Computed values

1. Sc$_{4}$As$_{3}$Se (space group Cmmm): DFT (PBEsol) theoretical density 5.08 g/cm3, energy relative to competing phases 1 meV per atom, D(E$_{F}$) 0.24 per eV per atom